First-principles data

HSE06 run on monoclinic Rb2AcYS4 (No. 10) finished: calculated smallest direct gap = 3.449 eV
MACE-MPA-0 (machine-learned potential) run on orthorhombic InGa5NPAs4 (No. 25) finished: lowest optical phonon at the zone centre (negative if imaginary) = 51.65 cm⁻¹
HSE06 run on rhombohedral In3Al2P2As3 (No. 160), (0001) in-plane biaxial strain of +0.5% finished: lattice constant a = 4.156 Å, lattice constant c = 50.70 Å, density = 4.501 g/cm³, mean distance to the nearest neighbour = 2.503 Å, shortest distance from In to its first shell of neighbours = 2.549 Å, longest distance from In to its first shell of neighbours = 2.631 Å
r²SCAN run on tetragonal MnAg2AuS4 (No. 121), +1% biaxial (001) strain at constant perpendicular cell length finished: density of states within about 0.2 eV of the Fermi level = 0.507 states/eV per atom, spin polarisation near the Fermi level = 49.26 %, largest spin moment on one atom = 3.132 μB, energy relative to the unstrained cell = 1.894 meV/atom, mean in-plane stress, positive in tension = 1.338 GPa
HSE06 run on tetragonal PbWO4 (No. 88), lattice fixed to that of CaWO4 finished: lowest optical phonon at the zone centre (negative if imaginary) = 36.14 cm⁻¹
PBEsol run on tetragonal Li2ZnPbO4 (No. 121) finished: lowest optical phonon at the zone centre (negative if imaginary) = 103.0 cm⁻¹
r²SCAN run on CdSe (Fm-3m), +2.4% biaxial strain in the (110) plane, other dimensions held finished: mean distance to the nearest neighbour = 2.877 Å, shortest distance from Cd to its first shell of neighbours = 2.877 Å, longest distance from Cd to its first shell of neighbours = 2.911 Å
PET-OMat-S+D3(BJ) (machine-learned potential) run on tetragonal GaAl2N3 (No. 119) finished: volume = 10.8 Å³/atom